Relaxed structures from a DFT study of Zr on Si's site at the perfect screw dislocation in Si (Fd-3m)

They can include metastable forms and reference structures, such as a clean host or a free molecule. Learned potentials proposed many of the starting structures, and made any amorphous part.

The defect in the dipole's cell (Si575Zr), relaxed in r2SCAN:
576
Lattice="20.3435 -18.8596 1.9249 19.8426 18.8596 -1.9245 0 0 15.3992" pbc="T T T"
Si 28.884 9.814 -0.956
Si 13.289 8.966 -0.687
Si 26.652 9.072 -0.734
Si 13.281 6.611 -0.624
Si 15.507 9.772 -0.55
Si 24.412 13.007 -0.574
Si 17.763 5.877 -0.459
Si 24.436 5.927 -0.531
Si 19.973 9.039 -0.492
Si 22.194 9.844 -0.534
Si 15.505 12.13 -0.518
Si 22.188 12.202 -0.484
Si 19.981 6.683 -0.449
Si 17.723 12.932 -0.443
Si 17.791 3.523 -0.319
Si 17.702 15.286 -0.312
Si 19.913 16.102 -0.291
Si 13.569 -0.451 0.049
Si 15.733 0.369 -0.028
Si 39.063 0.384 0.008
Si 19.852 18.453 -0.046
Si 5.597 0.44 0.08
Si 28.791 0.542 0.287
Si 24.667 -3.47 0.398
Si 13.502 -2.81 0.359
Si 5.488 2.784 0.358
Si 34.517 3.463 0.39
Si 26.885 -2.673 0.542
Si 32.3 2.644 0.512
Si 11.318 -3.702 0.643
Si 7.72 3.509 0.608
Si 11.304 -6.021 0.718
Si 7.714 5.884 0.706
Si 29.149 -6.669 0.841
Si 30.011 6.67 0.846
Si 30.014 9.028 0.921
Si 9.053 -6.687 1.043
Si 9.933 9.018 0.974
Si 9.929 6.654 1.052
Si 31.363 -5.9 1.187
Si 27.749 3.686 1.246
Si 27.76 6.005 1.171
Si 12.167 9.762 1.193
Si 25.543 9.847 1.239
Si 31.354 -3.525 1.282
Si 14.41 5.847 1.348
Si 25.545 12.21 1.3
Si 6.763 -2.665 1.378
Si 12.204 2.679 1.35
Si 16.632 6.646 1.44
Si 23.322 6.707 1.405
Si 16.627 9.002 1.391
Si 23.316 9.064 1.373
Si 18.847 9.806 1.433
Si 14.383 12.913 1.395
Si 4.546 -3.49 1.5
Si 33.586 -2.803 1.531
Si 25.564 2.797 1.53
Si 14.424 3.489 1.493
Si 21.103 5.903 1.483
Si 18.839 12.161 1.476
Si 21.056 12.966 1.465
Si 10.285 -0.549 1.602
Si 18.915 2.737 1.639
Si 21.126 3.548 1.616
Si 21.029 15.319 1.605
Si 33.474 -0.459 1.808
Si 25.5 0.438 1.84
Si 23.335 -0.378 1.919
Si 2.203 0.4 1.909
Si 12.404 0.355 1.883
Si 18.988 0.387 1.904
Si 35.699 0.358 1.909
Si 16.779 -0.426 1.955
Si 6.677 -0.34 2.027
Si 19.158 -16.122 2.179
Si 21.381 -15.325 2.217
Si 21.279 -3.537 2.211
Si 16.828 -2.778 2.187
Si 21.362 -12.974 2.348
Si 14.617 -3.587 2.29
Si 23.491 -2.719 2.257
Si 35.654 2.702 2.264
Si 4.365 3.571 2.286
Si 16.87 -12.227 2.378
Si 23.577 -12.146 2.407
Si 19.075 -6.663 2.354
Si 14.627 -5.942 2.422
Si 21.31 -5.892 2.354
Si 14.647 -13.032 2.466
Si 16.8 -9.868 2.458
Si 23.647 -9.787 2.492
Si 25.803 -6.62 2.52
Si 10.154 -2.773 2.51
Si 12.403 -9.091 2.625
Si 18.96 -8.994 2.561
Si 25.848 -8.978 2.613
Si 12.412 -6.742 2.631
Si 28.048 -3.489 2.587
Si 31.148 3.479 2.557
Si 28.038 -5.857 2.707
Si 8.814 2.868 2.655
Si 31.144 5.844 2.697
Si 28.803 0.561 2.809
Si 8.711 0.562 2.93
Si 28.886 9.828 2.901
Si 7.933 -5.868 3.035
Si 11.061 5.85 3.045
Si 32.512 -6.747 3.11
Si 28.902 2.866 3.086
Si 26.657 9.072 3.145
Si 7.946 -3.499 3.153
Si 30.254 -2.768 3.23
Si 11.062 3.484 3.183
Si 13.285 6.637 3.232
Si 26.659 6.715 3.158
Si 13.281 8.999 3.169
Si 24.436 5.932 3.329
Si 15.507 9.781 3.3
Si 22.19 9.836 3.312
Si 15.499 12.137 3.332
Si 24.41 12.992 3.264
Si 34.714 -3.591 3.449
Si 17.757 5.869 3.388
Si 19.976 6.676 3.397
Si 19.97 9.032 3.355
Si 22.187 12.193 3.363
Si 17.718 12.94 3.408
Si 3.397 -2.727 3.483
Si 15.563 2.701 3.475
Si 17.779 3.513 3.525
Si 24.454 3.579 3.455
Si 17.694 15.296 3.541
Si 36.926 -2.786 3.552
Si 22.244 2.77 3.563
Si 19.906 16.106 3.563
Si 26.769 -0.339 3.712
Si 3.246 -0.389 3.823
Si 36.875 -0.433 3.782
Si 15.604 0.36 3.83
Si 22.291 0.421 3.832
Si 39.082 0.383 3.833
Si 19.833 18.456 3.828
Si 13.379 -0.458 3.931
Si 20.101 -0.398 3.859
Si 5.408 0.434 3.899
Si 32.499 0.356 3.857
Si 22.504 -16.114 4.11
Si 18.03 -15.348 4.138
Si 17.943 -3.544 4.136
Si 20.162 -2.748 4.107
Si 30.381 -0.546 4.138
Si 24.639 -3.484 4.244
Si 13.488 -2.802 4.209
Si 5.476 2.793 4.211
Si 18.003 -12.991 4.278
Si 24.692 -12.932 4.337
Si 20.222 -12.18 4.264
Si 20.225 -9.822 4.345
Si 15.75 -6.724 4.334
Si 22.443 -6.654 4.303
Si 17.962 -5.891 4.269
Si 34.517 3.487 4.251
Si 13.529 -12.244 4.438
Si 15.705 -9.084 4.392
Si 22.45 -9.011 4.357
Si 24.667 -5.847 4.398
Si 26.858 -2.664 4.362
Si 32.296 2.68 4.39
Si 26.918 -12.151 4.511
Si 13.5 -9.891 4.52
Si 26.952 -9.795 4.544
Si 11.256 -3.526 4.458
Si 7.661 3.683 4.497
Si 11.262 -5.901 4.555
Si 7.674 6.002 4.573
Si 29.156 -6.683 4.698
Si 30.012 6.65 4.689
Si 29.169 -9.042 4.782
Si 9.947 9.025 4.834
Si 30.001 9.014 4.772
Si 9.047 -6.668 4.902
Si 9.927 6.666 4.899
Si 31.406 -6.019 5.022
Si 27.799 5.883 5.036
Si 31.416 -3.7 5.096
Si 27.808 3.509 5.132
Si 12.171 9.778 5.075
Si 25.525 9.871 5.087
Si 6.773 -2.699 5.197
Si 12.214 2.65 5.228
Si 14.41 5.835 5.194
Si 16.63 9 5.238
Si 23.308 9.066 5.224
Si 25.529 12.223 5.155
Si 4.555 -3.512 5.336
Si 14.432 3.474 5.345
Si 21.095 5.908 5.332
Si 16.632 6.642 5.29
Si 23.312 6.709 5.257
Si 18.851 9.805 5.28
Si 18.844 12.162 5.321
Si 14.386 12.914 5.254
Si 21.064 12.969 5.311
Si 33.6 -2.811 5.38
Si 25.577 2.786 5.381
Si 21.041 15.325 5.448
Si 8.692 0.531 5.45
Si 18.906 2.739 5.485
Si 21.116 3.553 5.463
Si 33.664 -0.453 5.69
Si 6.574 -0.375 5.73
Si 18.966 0.388 5.731
Si 25.688 0.442 5.658
Si 16.774 -0.422 5.762
Si 23.463 -0.372 5.76
Si 2.198 0.41 5.803
Si 35.83 0.361 5.767
Si 12.3 0.325 5.877
Si 19.166 -16.126 6.023
Si 21.379 -15.319 6.045
Si 16.816 -2.769 6.035
Si 14.61 -3.591 6.136
Si 21.289 -3.527 6.064
Si 23.506 -2.714 6.115
Si 35.675 2.701 6.105
Si 4.359 3.574 6.139
Si 21.354 -12.96 6.175
Si 16.879 -12.212 6.226
Si 19.092 -6.69 6.189
Si 21.313 -5.884 6.203
Si 14.657 -13.016 6.324
Si 23.573 -12.153 6.256
Si 16.873 -9.855 6.278
Si 23.571 -9.796 6.295
Si 19.1 -9.049 6.253
Si 14.627 -5.946 6.262
Si 25.801 -9.015 6.426
Si 12.402 -6.731 6.434
Si 25.79 -6.652 6.361
Si 28.01 -3.5 6.407
Si 8.825 2.752 6.361
Si 31.121 3.481 6.435
Si 12.382 -9.089 6.457
Si 28.015 -5.867 6.548
Si 10.162 -2.883 6.504
Si 31.131 5.85 6.554
Si 30.36 -0.578 6.658
Si 28.872 9.815 6.745
Si 10.267 -0.578 6.781
Si 7.915 -5.863 6.894
Si 30.258 -2.885 6.935
Si 11.046 5.845 6.888
Si 32.507 -6.726 7.01
Si 7.915 -3.498 7.033
Si 11.032 3.477 7.006
Si 26.648 6.724 6.96
Si 13.295 8.966 7.013
Si 26.643 9.072 6.968
Si 28.913 2.756 7.078
Si 13.283 6.611 7.076
Si 15.512 9.772 7.149
Si 24.411 13.007 7.126
Si 17.763 5.879 7.24
Si 24.434 5.926 7.169
Si 19.973 9.04 7.208
Si 22.193 9.845 7.166
Si 15.506 12.13 7.181
Si 22.188 12.202 7.216
Si 34.711 -3.592 7.305
Si 3.418 -2.73 7.319
Si 15.578 2.717 7.333
Si 24.447 3.571 7.299
Si 19.981 6.684 7.251
Si 17.724 12.932 7.256
Si 36.92 -2.784 7.413
Si 22.236 2.767 7.403
Si 17.79 3.526 7.38
Si 17.702 15.285 7.386
Si 19.913 16.1 7.407
Si 32.394 0.322 7.561
Si 22.286 0.415 7.634
Si 3.378 -0.39 7.669
Si 13.568 -0.449 7.749
Si 20.079 -0.401 7.684
Si 26.664 -0.371 7.706
Si 36.873 -0.435 7.681
Si 15.728 0.379 7.671
Si 39.063 0.383 7.707
Si 19.852 18.451 7.651
Si 5.599 0.438 7.777
Si 22.491 -16.095 7.958
Si 18.042 -15.34 7.982
Si 17.94 -3.56 7.972
Si 20.152 -2.751 7.95
Si 28.783 0.532 7.986
Si 18.013 -12.986 8.122
Si 20.232 -12.181 8.108
Si 17.963 -5.919 8.105
Si 24.645 -3.504 8.097
Si 13.499 -2.808 8.059
Si 5.49 2.784 8.055
Si 34.524 3.469 8.088
Si 24.69 -12.929 8.195
Si 20.225 -9.825 8.157
Si 15.747 -9.082 8.218
Si 22.446 -9.019 8.203
Si 15.744 -6.724 8.184
Si 22.439 -6.662 8.15
Si 24.662 -5.862 8.243
Si 26.866 -2.695 8.239
Si 32.305 2.647 8.21
Si 13.52 -12.231 8.288
Si 13.516 -9.866 8.35
Si 11.315 -3.7 8.344
Si 7.721 3.508 8.306
Si 26.906 -12.129 8.406
Si 26.914 -9.778 8.4
Si 11.301 -6.019 8.419
Si 7.715 5.882 8.402
Si 29.148 -6.67 8.541
Si 30.009 6.668 8.545
Si 29.15 -9.034 8.621
Si 30.006 9.027 8.616
Si 9.05 -6.686 8.744
Si 9.939 9.017 8.668
Si 9.929 6.653 8.751
Si 31.362 -5.901 8.887
Si 27.748 3.683 8.945
Si 27.759 6.002 8.871
Si 12.172 9.761 8.891
Si 25.54 9.848 8.941
Si 31.353 -3.527 8.982
Si 14.41 5.848 9.049
Si 25.543 12.212 9.001
Si 6.763 -2.665 9.078
Si 12.204 2.68 9.051
Si 16.633 6.646 9.141
Si 23.322 6.708 9.106
Si 16.629 9.002 9.092
Si 23.314 9.064 9.074
Si 18.848 9.806 9.134
Si 14.383 12.911 9.094
Si 4.545 -3.49 9.199
Si 33.584 -2.804 9.23
Si 25.563 2.794 9.229
Si 14.424 3.491 9.195
Si 21.103 5.904 9.183
Si 18.839 12.161 9.176
Si 21.057 12.967 9.165
Si 10.284 -0.548 9.302
Si 18.914 2.739 9.338
Si 21.126 3.549 9.316
Si 21.029 15.32 9.304
Si 33.473 -0.46 9.508
Si 25.498 0.435 9.539
Si 16.776 -0.417 9.649
Si 23.334 -0.381 9.617
Si 2.206 0.392 9.592
Si 12.403 0.356 9.583
Si 18.987 0.389 9.603
Si 35.698 0.357 9.608
Si 6.676 -0.34 9.726
Si 19.159 -16.125 9.877
Si 21.371 -15.312 9.897
Si 21.277 -3.538 9.908
Si 16.823 -2.766 9.875
Si 21.348 -12.955 10.027
Si 19.087 -6.699 10.037
Si 21.305 -5.892 10.048
Si 14.616 -3.586 9.988
Si 23.488 -2.723 9.955
Si 35.654 2.7 9.963
Si 4.365 3.57 9.98
Si 16.878 -12.222 10.07
Si 23.566 -12.148 10.109
Si 16.87 -9.864 10.127
Si 23.569 -9.789 10.146
Si 19.095 -9.059 10.063
Si 14.627 -5.942 10.119
Si 14.654 -13.027 10.162
Si 25.793 -6.627 10.215
Si 10.152 -2.772 10.211
Si 12.393 -9.09 10.314
Si 25.791 -8.983 10.28
Si 12.412 -6.742 10.329
Si 28.04 -3.495 10.284
Si 31.149 3.478 10.254
Si 28.03 -5.863 10.404
Si 8.814 2.868 10.355
Si 31.146 5.843 10.394
Si 28.801 0.559 10.507
Si 8.71 0.562 10.631
Si 28.886 9.828 10.6
Si 7.932 -5.867 10.735
Si 11.061 5.85 10.744
Si 32.512 -6.748 10.809
Si 28.903 2.864 10.783
Si 26.658 9.072 10.844
Si 7.945 -3.498 10.854
Si 30.248 -2.773 10.928
Si 11.061 3.484 10.883
Si 13.284 6.637 10.933
Si 26.659 6.715 10.857
Si 13.282 8.999 10.869
Si 24.437 5.932 11.028
Si 15.507 9.781 11
Si 22.19 9.837 11.014
Si 15.499 12.137 11.031
Si 24.408 12.997 10.965
Si 34.712 -3.594 11.147
Si 17.757 5.87 11.089
Si 19.976 6.677 11.097
Si 19.97 9.033 11.056
Si 22.187 12.194 11.063
Si 17.718 12.94 11.108
Si 3.396 -2.722 11.182
Si 15.563 2.701 11.175
Si 17.78 3.514 11.226
Si 24.454 3.578 11.153
Si 17.694 15.296 11.241
Si 36.925 -2.79 11.25
Si 22.244 2.77 11.262
Si 19.905 16.106 11.263
Si 26.768 -0.34 11.411
Si 3.243 -0.382 11.519
Si 36.873 -0.439 11.479
Si 15.604 0.36 11.529
Si 22.291 0.42 11.53
Si 39.08 0.377 11.531
Si 19.832 18.456 11.528
Si 13.379 -0.457 11.63
Si 20.101 -0.398 11.557
Si 5.407 0.435 11.597
Si 32.496 0.352 11.556
Si 22.508 -16.127 11.777
Si 18.03 -15.351 11.835
Si 17.941 -3.54 11.81
Si 20.161 -2.748 11.802
Si 30.377 -0.55 11.835
Si 17.958 -5.885 11.935
Si 24.637 -3.485 11.943
Si 13.488 -2.802 11.907
Si 5.474 2.794 11.908
Si 34.514 3.481 11.949
Si 18.003 -12.994 11.972
Si 24.691 -12.933 12.034
Si 20.223 -12.188 11.96
Si 20.222 -9.826 11.973
Si 15.751 -6.725 12.031
Si 22.44 -6.654 11.997
Si 13.531 -12.246 12.132
Si 15.717 -9.086 12.051
Si 22.443 -9.013 12.055
Si 24.664 -5.848 12.095
Si 26.857 -2.665 12.061
Si 32.293 2.677 12.088
Si 26.916 -12.151 12.205
Si 13.508 -9.892 12.19
Si 26.939 -9.796 12.207
Si 11.257 -3.526 12.157
Si 7.659 3.685 12.194
Si 11.262 -5.901 12.254
Si 7.673 6.005 12.269
Si 29.152 -6.685 12.394
Si 30.016 6.651 12.387
Si 29.16 -9.043 12.463
Si 9.938 9.026 12.524
Si 30.012 9.014 12.464
Si 9.047 -6.668 12.601
Si 9.925 6.668 12.597
Si 31.403 -6.024 12.72
Si 27.801 5.884 12.734
Si 31.411 -3.706 12.794
Si 27.81 3.51 12.83
Si 12.165 9.778 12.771
Si 25.528 9.871 12.788
Si 6.773 -2.697 12.898
Si 12.214 2.65 12.928
Si 14.409 5.834 12.895
Si 16.628 9 12.939
Si 23.311 9.066 12.924
Si 25.53 12.224 12.854
Si 4.552 -3.506 13.037
Si 14.432 3.472 13.047
Si 21.096 5.907 13.032
Si 16.632 6.641 12.99
Si 23.313 6.709 12.956
Si 18.85 9.805 12.981
Si 18.843 12.162 13.022
Si 14.385 12.913 12.954
Si 21.063 12.97 13.012
Si 33.594 -2.821 13.078
Si 25.579 2.789 13.08
Si 21.04 15.327 13.149
Si 8.691 0.532 13.151
Si 18.906 2.738 13.184
Si 21.117 3.553 13.163
Si 33.655 -0.467 13.388
Si 6.572 -0.373 13.431
Si 18.967 0.386 13.43
Si 25.691 0.446 13.357
Si 16.776 -0.429 13.458
Si 23.465 -0.368 13.458
Si 35.818 0.339 13.464
Si 2.197 0.411 13.505
Si 12.3 0.325 13.577
Si 19.162 -16.134 13.721
Si 21.393 -15.365 13.715
Si 16.821 -2.779 13.724
Si 21.377 -13.024 13.833
Si 18.987 -8.966 13.762
Si 14.612 -3.592 13.833
Si 21.292 -3.523 13.762
Si 23.51 -2.707 13.814
Si 35.65 2.67 13.806
Si 4.36 3.571 13.839
Si 16.877 -12.217 13.918
Si 19.077 -6.639 13.864
Si 21.318 -5.879 13.897
Si 14.655 -13.019 14.021
Si 23.576 -12.161 13.959
Si 16.828 -9.858 13.958
Si 23.606 -9.801 13.969
Si 14.626 -5.947 13.959
Si 12.397 -9.09 14.143
Si 25.825 -9.018 14.103
Si 12.404 -6.733 14.131
Si 25.791 -6.651 14.058
Si 28.011 -3.498 14.107
Si 8.822 2.755 14.061
Si 31.124 3.483 14.133
Si 28.016 -5.866 14.246
Si 10.163 -2.883 14.204
Si 31.133 5.852 14.253
Si 30.358 -0.579 14.357
Si 10.267 -0.577 14.48
Si 7.916 -5.863 14.593
Si 30.259 -2.885 14.633
Si 11.044 5.846 14.587
Si 32.506 -6.727 14.708
Si 7.916 -3.498 14.732
Si 11.03 3.479 14.705
Si 26.651 6.724 14.658
Si 28.917 2.762 14.777
Si 34.71 -3.594 15.004
Si 3.416 -2.724 15.023
Si 15.58 2.709 15.033
Si 24.449 3.572 14.998
Si 36.92 -2.786 15.113
Si 22.237 2.767 15.103
Si 32.392 0.319 15.261
Si 22.287 0.415 15.334
Si 3.374 -0.382 15.377
Si 20.081 -0.402 15.384
Si 26.673 -0.356 15.405
Si 36.873 -0.437 15.381
Si 22.491 -16.096 15.66
Si 18.009 -15.38 15.682
Si 17.939 -3.559 15.672
Si 20.154 -2.753 15.65
Si 17.965 -13.038 15.822
Si 20.222 -12.437 15.772
Si 17.958 -5.915 15.804
Si 24.696 -12.932 15.895
Zr 20.269 -9.833 15.866
Si 15.738 -9.078 15.918
Si 22.709 -8.92 15.938
Si 15.74 -6.721 15.883
Si 22.478 -6.6 15.851
Si 24.694 -5.817 15.943
Si 13.522 -12.23 15.987
Si 13.513 -9.865 16.049
Si 26.91 -12.128 16.106
Si 26.918 -9.777 16.099
Si 29.153 -9.033 16.319
